First-principles data

At the r²SCAN level, monolayer SnSe in the SnS structure (at +4% strain along the armchair axis with the other axis held, in a form with no polar shift, on the polar form's lattice) (remark: not checked against measurements) shows an energy referenced to the polar state of 292.13 meV per 4-atom cell.
At the r²SCAN level, monolayer SnTe in the SnS structure (unpolarized state clamped to the polar lattice, -2% equibiaxial strain) (remark: not checked against measurements) shows an energy referenced to the polar state of 10.75 meV per 4-atom cell.